Crystal  Symmetry  Functional  aa component of the lattice thermal conductivity tensor at 300 K (BTE with r2SCAN force constants) [W/m-K]  κL along b at 300 K (r2SCAN, phonon BTE) [W/m-K]  c-axis lattice thermal conductivity at 300 K from the Boltzmann transport equation with r2SCAN [W/m-K]  Thermal-conductivity-weighted median phonon mean free path at 300 K from r2SCAN BTE calculations [nm]  Mean κ_lat at 300 K with no phonon–isotope scattering (r2SCAN phonon BTE) [W/m-K]  Four-phonon scattering rate of heat-carrying phonons normalized to their total rate at 300 K (Boltzmann equation, r2SCAN functional) [%]
monoclinic AgInSe₃Zn  Cm, monoclinic  r²SCAN+rVV10  1.29  1.58  1.27  14.0  1.39  38.1